Simulation summary

Q: What does r²SCAN on HSE06 geometries give for a platinum substitutional on gallium in monoclinic gallium(III) oxide (charge 0, spin 1/2, on the Ga site with 6 O at a mean 2.00 Å, about C1 symmetry, nucleus: Pt with 6 O at 2.01 to 2.29 Å, part of the defect and with the most spin) (remark: transition-metal guests' couplings missed their lab check; much of the isotropic part may be the PAW potential's error; the orbital term is left out, and may be large; in a test radical the isotropic part was over 25% off the all-electron value)?
A: The A_iso(¹⁹⁵Pt) is 367 MHz.

Q: What does DD-PBE0 on HSE06 geometries give for Pt on Ga's site in wurtzite GaN (P63mc) (charge -1, spin 1, about C3v symmetry, nucleus: Pt with 4 N at 2.09 to 2.18 Å, part of the defect and with the most spin) (remark: transition-metal guests' couplings missed their lab check; much of the isotropic part may be the PAW potential's error; the orbital term is left out, and may be large)?
A: The A_iso(¹⁹⁵Pt) is -550 MHz.